Compound, Case, Method, Remark, "Mg 2p3/2 binding energy (referenced to the vacuum level of the adsorbate-free surface, calibrated to one measured line) [eV]"
clean MgO(100), "surface Mg atom (bonded to 5 O, and to Cl of the adsorbate; level with the adsorbate-free surface's top heavy atom; one of 4 alike) beside intact adsorbed HfCl4, coverage = 0.71/nm2", HSE06 ΔSCF on r²SCAN+rVV10 geometries, "its lab check passed, but had no case like this; its calibration, in a metal, may not carry over; a bond of the surface opens", 54.06